Simulation summary

Task: estimate the HSE06 result for a Si dangling bond (backed by two Si and one O) with added F near the interface of Al2O3 on Si(001) (0.6 Å into the Si from interface 2, the lower (001) face of Si against Al2O3) (remark: one site in one model).
Answer: total spin moment in charge state 0 0.00 μB, shortest bond length of the F atom, to Si, charge state 0 1.619 Å and net atomic charge on the F atom from IAO population analysis, charge state 0 -0.53 e

Task: estimate the HSE06 result for a regular C-C bond with added 2 F near the interface of SiO2 on the polar faces of 4H-SiC (model 4) (1.1 Å from the SiO2/4H-SiC(0001) Si-face interface (interface 1), on the 4H-SiC side) (remark: one site in one model; the passivant doesn't stay bonded at the defect).
Answer: total spin moment in charge state -2 0.00 μB

Q: What does HSE06 give for interstitial O atom in the vicinity of the a-HfO2/a-InGaZnO4 interface (0.5 Å into the amorphous HfO2 from interface 1, bonded to 1 Hf + 1 O + 1 Zn at charge 0, bonded to 1 Hf + 1 In + 1 Zn at charge -2) (remark: one site in one model)?
A: The total spin moment in charge state 0 is 0.00 μB, the nearest-neighbour distance of the O atom (O–O), q = 0 is 1.455 Å and the net atomic charge on the O atom from IAO population analysis, charge state 0 is -0.54 e.

Task: estimate the HSE06 result for interstitial H near the interface of amorphous HfO2 on amorphous InGaZn4O7 (1.8 Å into the amorphous HfO2 from interface 1, bonded to 1 O at charge +1, bonded to 1 Ga + 1 Zn at charge -1) (remark: one site in one model; its depth differs with its charge).
Answer: total spin moment in charge state -1 0.00 μB, shortest bond length of the H atom, to Zn, charge state -1 1.647 Å and net atomic charge on the H atom from IAO population analysis, charge state -1 -0.39 e

Task: estimate the HSE06 result for chromium atom replacing hafnium in a free-standing 1T-HfS2 monolayer (remark: such sites, shapes and spins missed their lab check).
Answer: M_tot (spin only, q = -1) 3 μB, minimum Cr–S distance for defect charge -1 2.47 Å and atomic charge of Cr by Bader partitioning, total charge -1 1.44 e

Q: What does HSE06 give for a Ga dangling bond (backed by two Sb and one O) with added H near the interface of Al2O3 on Ga-terminated GaSb(001) (0.0 Å into the GaSb from interface 1, the upper cation-terminated (001) face of GaSb against Al2O3) (remark: one site in one model)?
A: The total spin moment in charge state 0 is 0.00 μB.

Q: What does HSE06 give for substitutional Cr–S vacancy complex, with Cr at the W site, in freestanding monolayer 2H-WS2 (remark: such sites, shapes and spins missed their lab check)?
A: The M_tot (spin only, q = -2) is 2 μB, the minimum Cr–S distance for defect charge -2 is 2.31 Å and the atomic charge of Cr by Bader partitioning, total charge -2 is 1.18 e.

Q: What does HSE06 give for an O vacancy with added N near the interface of amorphous Al2O3 on amorphous InGa3Zn2O8 (0.3 Å into the amorphous InGa3Zn2O8 from interface 1) (remark: one site in one model)?
A: The total spin moment in charge state +2 is 1 μB, the shortest bond length of the N atom, to O, charge state +2 is 1.327 Å, the net atomic charge on the N atom from IAO population analysis, charge state +2 is -0.38 e and the largest atomic Hirshfeld spin population, on N, charge state +2 is 0.58 μB.

Task: estimate the HSE06 result for N on O's site with added F near the interface of amorphous SiO2 on amorphous InGaZnO4 (model 2) (z = 3.5 Å into amorphous InGaZnO4, with z = 0 at interface 1) (remark: one site in one model).
Answer: total spin moment in charge state 0 0.00 μB

Q: What does HSE06 give for interstitial H near the interfaces of the HfO2/SiO2 stack on Si(001) (0.7 Å into Si from interface 1, upper Si(001)/SiO2 interface, 2 Si bonds at q = +1, 1 Si bonds at q = -1) (remark: one site in one model)?
A: The total spin moment in charge state -1 is 0.00 μB, the shortest bond length of the H atom, to Si, charge state -1 is 1.597 Å and the net atomic charge on the H atom from IAO population analysis, charge state -1 is -0.26 e.

Q: What does HSE06 give for Br adatom on free-standing monolayer 2H-WSe2 (remark: such sites, shapes and spins missed their lab check)?
A: The M_tot (spin only, q = +1) is 0.0 μB, the minimum Br–Se distance for defect charge +1 is 2.34 Å, the vertical height of Br above the outermost atomic layer of the monolayer, charge state +1 is 2.17 Å, the atomic charge of Br by Bader partitioning, total charge +1 is -0.13 e, the M_tot (spin only, q = 0) is 1 μB and the minimum Br–Se distance for defect charge 0 is 2.75 Å.

Q: What does HSE06 give for Ge_Se in free-standing monolayer 2H-MoSe2 (remark: such sites, shapes and spins missed their lab check)?
A: The M_tot (spin only, q = -1) is 1 μB, the minimum Ge–Mo distance for defect charge -1 is 2.52 Å, the atomic charge of Ge by Bader partitioning, total charge -1 is 0.01 e, the M_tot (spin only, q = -2) is 0.0 μB, the minimum Ge–Mo distance for defect charge -2 is 2.64 Å and the atomic charge of Ge by Bader partitioning, total charge -2 is -0.05 e.

Q: What does HSE06 give for a near-interface O vacancy with N incorporated in an amorphous Al2O3/bixbyite In2O3(001) stack (0.0 Å past interface 1 into the bixbyite In2O3) (remark: one site in one model)?
A: The total spin moment in charge state +2 is 1 μB, the shortest bond length of the N atom, to O, charge state +2 is 1.342 Å, the net atomic charge on the N atom from IAO population analysis, charge state +2 is -0.30 e and the largest atomic Hirshfeld spin population, on N, charge state +2 is 0.63 μB.

Task: estimate the HSE06 result for vacant O site near the junction of SiO2 with the (001) surface of Si (z = 3.1 Å into a-SiO2 (z = 0 at interface 2), bonding neighbors: 2 Si) (remark: one site in one model; the defect moves or rebonds away from this site).
Answer: total spin moment in charge state -1 1 μB, shortest Si-Si distance across the vacancy in charge state -1 4.69 Å and largest atomic Hirshfeld spin population, on Si, charge state -1 0.61 μB

Task: estimate the HSE06 result for V_O near the a-Al2O3/a-In3GaZn2O8 interface (a-In3GaZn2O8 side, 2.8 Å from interface 2, local coordination 1 Ga + 1 In + 1 Zn) (remark: one site in one model).
Answer: total spin moment in charge state +2 0.00 μB and d_min(Zn-In) across the vacancy, q = +2 3.32 Å

Q: What does HSE06 give for a vacancy of S in free-standing monolayer 1T-ZrS2 (remark: the spin is unsure; a carrier spreads over the cell; such sites, shapes and spins missed their lab check)?
A: The M_tot (spin only, q = 0) is 0.0 μB.

Q: What does HSE06 give for an N dangling bond (backed by two Ga and one Al) near the interface of SiO2 on the polar faces of Al0.25Ga0.75N (1.1 Å into the Al0.25Ga0.75N from interface 2, the N face, (000-1), of Al0.25Ga0.75N against SiO2) (remark: one site in one model)?
A: The total spin moment in charge state 0 is 1 μB, the shortest bond length of the N atom, to Al, charge state 0 is 1.877 Å, the net atomic charge on the N atom from IAO population analysis, charge state 0 is -0.62 e and the largest atomic Hirshfeld spin population, on N, charge state 0 is 0.75 μB.

Task: estimate the HSE06 result for substitutional aluminum (Al_Ga) with additional fluorine near the a-Al2O3/a-InGaZnO4 heterointerface (z = 2.2 Å into amorphous InGaZnO4, with z = 0 at interface 1) (remark: one site in one model).
Answer: total spin moment in charge state 0 1 μB and largest atomic Hirshfeld spin population, on O, charge state 0 0.68 μB

Q: What does HSE06 give for an O vacancy near the interface of amorphous HfO2 on amorphous InGa3Zn2O8 (5.0 Å into the amorphous InGa3Zn2O8 from interface 1, at a site bonded to 2 Ga + 1 Zn) (remark: one site in one model)?
A: The total spin moment in charge state +1 is 1 μB, the d_min(Ga-Zn) across the vacancy, q = +1 is 3.16 Å and the largest atomic Hirshfeld spin population, on Ga, charge state +1 is 0.42 μB.

Q: What does HSE06 give for V_O near the a-HfO2/a-In3GaZn2O8 interface (a-In3GaZn2O8 side, 5.5 Å from interface 2, local coordination 1 Ga + 1 In + 1 Zn) (remark: one site in one model)?
A: The total spin moment in charge state 0 is 0.00 μB and the d_min(Zn-In) across the vacancy, q = 0 is 2.77 Å.

Q: What does HSE06 give for tin vacancy in free-standing single-layer 1T-SnS2 (remark: the same atoms are lower as another defect; such sites, shapes and spins missed their lab check)?
A: The M_tot (spin only, q = +2) is 0.0 μB, the M_tot (spin only, q = +1) is 1 μB, the M_tot (spin only, q = 0) is 0.0 μB, the M_tot (spin only, q = -1) is 1 μB and the M_tot (spin only, q = -2) is 0.0 μB.

Task: estimate the HSE06 result for an O-vacancy defect with NH added, near the a-HfO2/a-In2O3 heterointerface (z = 2.0 Å into amorphous HfO2, with z = 0 at interface 1) (remark: one site in one model; the passivant doesn't stay bonded at the defect).
Answer: total spin moment in charge state +1 1 μB and largest atomic Hirshfeld spin population, on N, charge state +1 0.72 μB

Task: estimate the HSE06 result for rhenium atom replacing zirconium in a free-standing 1T-ZrSe2 monolayer (remark: such sites, shapes and spins missed their lab check).
Answer: M_tot (spin only, q = 0) 3 μB, minimum Re–Se distance for defect charge 0 2.58 Å, atomic charge of Re by Bader partitioning, total charge 0 1.08 e, M_tot (spin only, q = -1) 2 μB, minimum Re–Se distance for defect charge -1 2.58 Å and atomic charge of Re by Bader partitioning, total charge -1 0.90 e

Q: What does HSE06 give for freestanding 2H-MoS2 monolayer with one Mo vacancy (remark: may be a broken-symmetry spin state; such sites, shapes and spins missed their lab check)?
A: The M_tot (spin only, q = +1) is 1 μB and the M_tot (spin only, q = 0) is 0.0 μB.

Q: What does HSE06 give for Au_Se defect in a free-standing InSe monolayer (remark: such sites, shapes and spins missed their lab check)?
A: The M_tot (spin only, q = +1) is 0.0 μB, the minimum Au–In distance for defect charge +1 is 2.77 Å, the atomic charge of Au by Bader partitioning, total charge +1 is -0.43 e, the M_tot (spin only, q = 0) is 1 μB, the minimum Au–In distance for defect charge 0 is 2.67 Å and the atomic charge of Au by Bader partitioning, total charge 0 is -0.55 e.

Q: What does HSE06 give for V_Si near the interface of a pseudomorphic Si0.5Ge0.5 epilayer on Si(001) (7.7 angstroms inside the Si0.5Ge0.5 from interface 1, at a site with 2 Ge and 2 Si bonds) (remark: one site in one model)?
A: The total spin moment in charge state 0 is 0.00 μB and the d_min(Si-Ge) across the vacancy, q = 0 is 2.83 Å.

Q: What does HSE06 give for a trivalent silicon defect bonded to three Si atoms near the interface of ZrO2/SiO2 on Si(001) (0.6 Å deep in Si, interface 1, top SiO2/Si(001) interface) (remark: one site in one model)?
A: The total spin moment in charge state -1 is 0.00 μB, the nearest-neighbour distance of the Si atom (Si–Si), q = -1 is 2.392 Å and the net atomic charge on the Si atom from IAO population analysis, charge state -1 is -0.32 e.

Q: What does HSE06 give for V_O near the a-La2O3/a-HfO2 interface (z = 3.5 Å into a-La2O3 (z = 0 at interface 2), bonding neighbors: 4 La) (remark: one site in one model)?
A: The total spin moment in charge state 0 is 0.00 μB, the shortest La-La distance across the vacancy in charge state 0 is 3.95 Å and the largest atomic Hirshfeld spin population, on La, charge state 0 is 0.17 μB.

Task: estimate the HSE06 result for an N vacancy near the interface of pseudomorphic Al0.25Ga0.75N on GaN(0001) (6.2 Å into the GaN from interface 2, the N face, (000-1), of GaN against Al0.25Ga0.75N, at a site bonded to 4 Ga) (remark: one site in one model).
Answer: total spin moment in charge state +3 0.00 μB and shortest Ga-Ga distance across the vacancy in charge state +3 3.88 Å

Task: estimate the HSE06 result for substitutional tin (Sn_Zn) with additional hydrogen near the a-Al2O3/a-InGaZn4O7 heterointerface (z = 0.3 Å into amorphous InGaZn4O7, with z = 0 at interface 1) (remark: one site in one model).
Answer: total spin moment in charge state +1 0.00 μB

Task: estimate the HSE06 result for Te on P's site in free-standing monolayer phosphorene (remark: such sites, shapes and spins missed their lab check).
Answer: M_tot (spin only, q = -1) 0.0 μB, minimum Te–P distance for defect charge -1 2.48 Å and atomic charge of Te by Bader partitioning, total charge -1 0.17 e

Q: What does HSE06 give for a near-interface Ge dangling bond backed by three Ge, GeO2 on Ge(001), model 2 (2.3 Å from interface 1 on the Ge side) (remark: one site in one model)?
A: The total spin moment in charge state 0 is 1 μB, the nearest-neighbour distance of the Ge atom (Ge–Ge), q = 0 is 2.405 Å, the net atomic charge on the Ge atom from IAO population analysis, charge state 0 is -0.03 e and the largest atomic Hirshfeld spin population, on Ge, charge state 0 is 0.52 μB.